tetragonal CrBr2 (P42/mnm, No. 136), (001) facet, film thickness 3.7 Å by r²SCAN+rVV10 => ionization energy 5.52 eV
orthorhombic Mg2Cd3Se2Te3 (Imm2, No. 44), (100) facet, film thickness 6.7 Å by HISS (remark: doubtful: the cells may differ in a second way, such as a distortion that only some of them made, so their differences needn't come from the stated change) => ionization energy 6.11 eV